Simulation summary

We ran ωB97M-V//ωB97X-D3(BJ) on the gas-phase protolysis MnCp2 + CH3SH → Mn(CH3S)Cp + CpH and found that its Eckart tunneling factor at the highest transition state (100 °C) is 0.74, its Eckart tunneling factor at the highest transition state (200 °C) is 0.76, its Eckart tunneling factor at the highest transition state (300 °C) is 0.79 and its Eckart tunneling factor at the highest transition state (400 °C) is 0.80.
When the gas-phase oxidative addition Ru(CH2CHCHCH2)(CO)2 + CH3CH2I → Ru(CH2CHCHCH2)(C2H5)I(CO)2 is calculated with ωB97M-V//ωB97X-D3(BJ), the Eckart tunneling factor at the highest transition state (100 °C) is 1.1, the Eckart tunneling factor at the highest transition state (200 °C) is 1.1, the Eckart tunneling factor at the highest transition state (300 °C) is 1.1 and the Eckart tunneling factor at the highest transition state (400 °C) is 1.
When the gas-phase ligand exchange NiCp(NO) + AlH3 → NiH(NO) + AlH2Cp is calculated with ωB97M-V//ωB97X-D3(BJ) (remark: spin-contaminated), the Eckart tunneling factor at the highest transition state (100 °C) is 1, the Eckart tunneling factor at the highest transition state (200 °C) is 1, the Eckart tunneling factor at the highest transition state (300 °C) is 1 and the Eckart tunneling factor at the highest transition state (400 °C) is 1.
When the gas-phase oxidative addition Rh(C2H4)2(acac) + HI → RhH(C2H4)2(acac)I (acac: acetylacetonate) is calculated with ωB97M-V//ωB97X-D3(BJ), the Eckart tunneling factor at the highest transition state (100 °C) is 1, the Eckart tunneling factor at the highest transition state (200 °C) is 1, the Eckart tunneling factor at the highest transition state (300 °C) is 1 and the Eckart tunneling factor at the highest transition state (400 °C) is 1.
We ran ωB97M-V//ωB97X-D3(BJ) on the gas-phase reaction Pt(acac)2 + Cl → Pt(CH3C(O)CHC(CH2)O)(acac) + HCl (acac: acetylacetonate) and found that its Eckart tunneling factor at the highest transition state (100 °C) is 1, its Eckart tunneling factor at the highest transition state (200 °C) is 1, its Eckart tunneling factor at the highest transition state (300 °C) is 1 and its Eckart tunneling factor at the highest transition state (400 °C) is 1.
We ran ωB97M-V//ωB97X-D3(BJ) (ωB97X-V for some structures) on the gas-phase ligand exchange Ru(acac)2(CO)2 + SiH2I2 → Ru(acac)I(CO)2 + SiH2IOC(CH3)(CHC(CH3)(O)) (acac: acetylacetonate) and found that its Eckart tunneling factor at the highest transition state (100 °C) is 1, its Eckart tunneling factor at the highest transition state (200 °C) is 1, its Eckart tunneling factor at the highest transition state (300 °C) is 1 and its Eckart tunneling factor at the highest transition state (400 °C) is 1.
When RhCl(CO)2 + GeH4 → RhH(GeH3)Cl(CO)2 (gas phase, oxidative addition) is calculated with ωB97M-V//ωB97X-D3(BJ), the Eckart tunneling factor at the highest transition state (100 °C) is 1, the Eckart tunneling factor at the highest transition state (200 °C) is 1, the Eckart tunneling factor at the highest transition state (300 °C) is 1 and the Eckart tunneling factor at the highest transition state (400 °C) is 1.
We ran ωB97M-V//ωB97X-D3(BJ) on gas-phase ligand exchange between SiH2(OCH3)2 and AlH3 to form SiH3OCH3 and AlH2(CH3O) and found that its Eckart tunneling factor at the highest transition state (100 °C) is 1, its Eckart tunneling factor at the highest transition state (200 °C) is 1, its Eckart tunneling factor at the highest transition state (300 °C) is 1 and its Eckart tunneling factor at the highest transition state (400 °C) is 1.
We ran ωB97M-V//ωB97X-D3(BJ) on the gas-phase reaction between In(CH3)3 and atomic O yielding In(CH2)(CH3)2 and OH by abstraction and found that its Eckart tunneling factor at the highest transition state (100 °C) is 1, its Eckart tunneling factor at the highest transition state (200 °C) is 1, its Eckart tunneling factor at the highest transition state (300 °C) is 1 and its Eckart tunneling factor at the highest transition state (400 °C) is 1.
We ran ωB97M-V//ωB97X-D3(BJ) on gas-phase ligand exchange between WH2(CH3)4 and SiH4 to form WH3(CH3)3 and SiH3CH3 and found that its Eckart tunneling factor at the highest transition state (100 °C) is 1, its Eckart tunneling factor at the highest transition state (200 °C) is 1, its Eckart tunneling factor at the highest transition state (300 °C) is 1 and its Eckart tunneling factor at the highest transition state (400 °C) is 1.
We ran ωB97M-V//ωB97X-D3(BJ) on gas-phase ligand exchange between InF3 and SiH(CH3)3 to form InHF2 and SiF(CH3)3 and found that its Eckart tunneling factor at the highest transition state (100 °C) is 1, its Eckart tunneling factor at the highest transition state (200 °C) is 1, its Eckart tunneling factor at the highest transition state (300 °C) is 1 and its Eckart tunneling factor at the highest transition state (400 °C) is 1.
We ran ωB97M-V//ωB97X-D3(BJ) on the gas-phase silylation YCp3 + SiH4 → Y(SiH3)Cp2 + CpH and found that its Eckart tunneling factor at the highest transition state (100 °C) is 1, its Eckart tunneling factor at the highest transition state (200 °C) is 1, its Eckart tunneling factor at the highest transition state (300 °C) is 1 and its Eckart tunneling factor at the highest transition state (400 °C) is 1.
We ran ωB97M-V//ωB97X-D3(BJ) on the gas-phase silylation TaH3Cp2 + SiH4 → TaH3(SiH3)Cp + CpH and found that its Eckart tunneling factor at the highest transition state (100 °C) is 1, its Eckart tunneling factor at the highest transition state (200 °C) is 1, its Eckart tunneling factor at the highest transition state (300 °C) is 1 and its Eckart tunneling factor at the highest transition state (400 °C) is 1.
We ran ωB97M-V//ωB97X-D3(BJ) on the gas-phase ligand-exchange reaction Al(N(CH3)2)3 + Si2H6 → AlH(N(CH3)2)2 + CH3N(CH3)SiH2SiH3 and found that its Eckart tunneling factor at the highest transition state (100 °C) is 1, its Eckart tunneling factor at the highest transition state (200 °C) is 1, its Eckart tunneling factor at the highest transition state (300 °C) is 1 and its Eckart tunneling factor at the highest transition state (400 °C) is 1.
When the gas-phase reaction Hf(OH)3Cl + H2O → Hf(OH)4 + HCl is calculated with ωB97M-V//ωB97X-D3(BJ), the Eckart tunneling factor at the highest transition state (100 °C) is 1, the Eckart tunneling factor at the highest transition state (200 °C) is 1, the Eckart tunneling factor at the highest transition state (300 °C) is 1 and the Eckart tunneling factor at the highest transition state (400 °C) is 1.
When the gas-phase ligand exchange Cu(P(CH3)3)(acac) + AlCl3 → Cu(P(CH3)3)Cl + Al(acac)Cl2 (acac: acetylacetonate) is calculated with ωB97M-V//ωB97X-D3(BJ), the Eckart tunneling factor at the highest transition state (100 °C) is 1, the Eckart tunneling factor at the highest transition state (200 °C) is 1, the Eckart tunneling factor at the highest transition state (300 °C) is 1 and the Eckart tunneling factor at the highest transition state (400 °C) is 1.